Calculated properties

## orthorhombic WMoTe₄ (Pmn2₁), 2D slab, 2 layers
PBE+D3(BJ) results
average nearest-neighbor distance ⟨d_NN⟩: 2.740 Å
distance between the outermost atomic planes: 10.98 Å
mean layer spacing: 6.823 Å

## trigonal ScInGa₂O₆(101̄0) surface (P3̄m1), 5.7 Å film
DFT (PBEsol) results
average nearest-neighbor distance ⟨d_NN⟩: 1.942 Å
film thickness t from the outermost nuclear positions: 4.952 Å
separation of the closest pair of atoms: 1.801 Å

## GeBiInTe4 (R3m), sheet, 1 layer
rev-vdW-DF2 results
average nearest-neighbor distance ⟨d_NN⟩: 2.957 Å
distance between the outermost atomic planes: 10.98 Å
lattice parameter along the a axis: 4.264 Å

## rhombohedral HfSiC₂(112̄0) surface (R3m), 8.2 Å film
DFT (PBEsol) results
average nearest-neighbor distance ⟨d_NN⟩: 1.928 Å
film thickness t from the outermost nuclear positions: 6.897 Å
separation of the closest pair of atoms: 1.810 Å

## trigonal GaAlNAs(112̄0) surface (P3m1), 7.0 Å film
DFT (PBEsol) results
average nearest-neighbor distance ⟨d_NN⟩: 2.013 Å
film thickness t from the outermost nuclear positions: 6.692 Å
separation of the closest pair of atoms: 1.834 Å

## RuTeSe (Pmn21), (010) surface, 18.5 Å film
DFT (PBEsol) results
average nearest-neighbor distance ⟨d_NN⟩: 2.478 Å
film thickness t from the outermost nuclear positions: 17.06 Å
separation of the closest pair of atoms: 2.334 Å

## B2 CoFe (Pm-3m), (110) surface, 9.9 Å film
DFT (PBEsol) results
average nearest-neighbor distance ⟨d_NN⟩: 2.397 Å
film thickness t from the outermost nuclear positions: 8.012 Å
separation of the closest pair of atoms: 2.340 Å

## θ-Al₂Cu(101) surface, 5.6 Å film
DFT (PBEsol) results
average nearest-neighbor distance ⟨d_NN⟩: 2.473 Å
film thickness t from the outermost nuclear positions: 4.223 Å
separation of the closest pair of atoms: 2.418 Å

## cubic HfSiO₄(110) surface (F4̄3m), 5.8 Å film
DFT (PBE) results
average nearest-neighbor distance ⟨d_NN⟩: 1.679 Å
film thickness t from the outermost nuclear positions: 4.974 Å
separation of the closest pair of atoms: 1.551 Å

## β-SnF₂(001) surface, 16.3 Å film
DFT (PBEsol) results
average nearest-neighbor distance ⟨d_NN⟩: 2.076 Å
film thickness t from the outermost nuclear positions: 16.54 Å
separation of the closest pair of atoms: 2.070 Å

## fcc Ac(110) surface, 7.8 Å film
r2SCAN meta-GGA results
average nearest-neighbor distance ⟨d_NN⟩: 3.884 Å
film thickness t from the outermost nuclear positions: 5.930 Å
separation of the closest pair of atoms: 3.884 Å

## rhombohedral PdNi(101̄0) surface (R3̄m), 3.9 Å film
DFT (PBE) results
average nearest-neighbor distance ⟨d_NN⟩: 2.491 Å
film thickness t from the outermost nuclear positions: 2.832 Å
separation of the closest pair of atoms: 2.368 Å

## rock-salt PbSe (Fm-3m), (001) surface, 12.4 Å film
r2SCAN meta-GGA results
average nearest-neighbor distance ⟨d_NN⟩: 2.859 Å
film thickness t from the outermost nuclear positions: 9.126 Å
separation of the closest pair of atoms: 2.849 Å

## rhombohedral InGaMgO₄(112̄0) surface (R3m), 5.0 Å film
DFT (PBEsol) results
average nearest-neighbor distance ⟨d_NN⟩: 1.944 Å
film thickness t from the outermost nuclear positions: 3.518 Å
separation of the closest pair of atoms: 1.861 Å

## tetragonal Ru₂ZnSi(110) surface (P4/mmm), 8.2 Å film
DFT (PBEsol) results
average nearest-neighbor distance ⟨d_NN⟩: 2.490 Å
film thickness t from the outermost nuclear positions: 6.350 Å
separation of the closest pair of atoms: 2.440 Å

## millerite (NiS) (R3m), (11-20) surface, 18.8 Å film
DFT (PBEsol) results
average nearest-neighbor distance ⟨d_NN⟩: 2.198 Å
film thickness t from the outermost nuclear positions: 17.46 Å
separation of the closest pair of atoms: 2.163 Å

## antifluorite Rb₂Se(110) surface, 5.7 Å film
r2SCAN meta-GGA results
average nearest-neighbor distance ⟨d_NN⟩: 3.350 Å
film thickness t from the outermost nuclear positions: 2.938 Å
separation of the closest pair of atoms: 3.350 Å

## tetragonal FeGa₃(100) surface (P4₂/mnm), 15.4 Å film
DFT (PBEsol) results
remark: doubtful
average nearest-neighbor distance ⟨d_NN⟩: 2.363 Å
film thickness t from the outermost nuclear positions: 13.91 Å
separation of the closest pair of atoms: 2.246 Å

## orthorhombic Ti₂PtPdSi₂(100) surface (Pmn2₁), 7.6 Å film
DFT (PBE) results
average nearest-neighbor distance ⟨d_NN⟩: 2.466 Å
film thickness t from the outermost nuclear positions: 6.068 Å
separation of the closest pair of atoms: 2.360 Å

## LaCl₃, (0001)-oriented film, about 9 Å thick, with I for the outermost Cl
DFT (PBE) results
average nearest-neighbor distance ⟨d_NN⟩: 2.951 Å
distance between the outermost atomic planes: 7.763 Å
substituent–host nearest-neighbor distance in the film: 3.094 Å

## HfZrNbN3 (Imm2), (010) surface, 4.5 Å film
DFT (PBEsol) results
average nearest-neighbor distance ⟨d_NN⟩: 2.189 Å
film thickness t from the outermost nuclear positions: 2.619 Å
separation of the closest pair of atoms: 2.121 Å

## orthorhombic GdScO₃(100) surface, 5.8 Å film
DFT (PBE) results
average nearest-neighbor distance ⟨d_NN⟩: 2.053 Å
film thickness t from the outermost nuclear positions: 4.647 Å
separation of the closest pair of atoms: 1.980 Å

## orthorhombic Ag₃Sn(100) surface, 7.1 Å film
DFT (PBEsol) results
average nearest-neighbor distance ⟨d_NN⟩: 2.910 Å
film thickness t from the outermost nuclear positions: 5.006 Å
separation of the closest pair of atoms: 2.860 Å

## hexagonal MoP(112̄0) surface (P6̄m2), 11.2 Å film
DFT (PBEsol) results
average nearest-neighbor distance ⟨d_NN⟩: 2.409 Å
film thickness t from the outermost nuclear positions: 9.899 Å
separation of the closest pair of atoms: 2.359 Å

## CdI2-type HfS₂, 2D slab, 1 layer
r2SCAN+D3(BJ) results
average nearest-neighbor distance ⟨d_NN⟩: 2.537 Å
distance between the outermost atomic planes: 2.867 Å
lattice parameter along the a axis: 3.626 Å

## Lu (P63/mmc), (0001) surface, 13.4 Å film
DFT (PBEsol) results
average nearest-neighbor distance ⟨d_NN⟩: 3.310 Å
film thickness t from the outermost nuclear positions: 10.65 Å
separation of the closest pair of atoms: 3.300 Å

## rhombohedral VNbC₂(101̄0) surface (R3̄m), 3.6 Å film
DFT (PBE) results
average nearest-neighbor distance ⟨d_NN⟩: 2.036 Å
film thickness t from the outermost nuclear positions: 2.216 Å
separation of the closest pair of atoms: 1.990 Å

## ilmenite CdTiO3 (R-3), (10-11) surface, 13.0 Å film
r2SCAN meta-GGA results
average nearest-neighbor distance ⟨d_NN⟩: 1.929 Å
film thickness t from the outermost nuclear positions: 12.45 Å
separation of the closest pair of atoms: 1.764 Å

## monoclinic AlBN₂(010) surface (Cm), 4.0 Å film
r2SCAN meta-GGA results
average nearest-neighbor distance ⟨d_NN⟩: 1.516 Å
film thickness t from the outermost nuclear positions: 3.000 Å
separation of the closest pair of atoms: 1.310 Å

## trigonal FeCo₂Si₆(101̄0) surface (P3̄m1), 6.5 Å film
DFT (PBEsol) results
remark: doubtful
average nearest-neighbor distance ⟨d_NN⟩: 2.255 Å
film thickness t from the outermost nuclear positions: 5.368 Å
separation of the closest pair of atoms: 2.241 Å

## rock-salt SnAs(110) surface, 6.1 Å film
DFT (PBEsol) results
average nearest-neighbor distance ⟨d_NN⟩: 2.810 Å
film thickness t from the outermost nuclear positions: 3.915 Å
separation of the closest pair of atoms: 2.807 Å

## orthorhombic Ti₂ZnSi(110) surface (Pmmm), 9.0 Å film
DFT (PBE) results
average nearest-neighbor distance ⟨d_NN⟩: 2.651 Å
film thickness t from the outermost nuclear positions: 7.420 Å
separation of the closest pair of atoms: 2.499 Å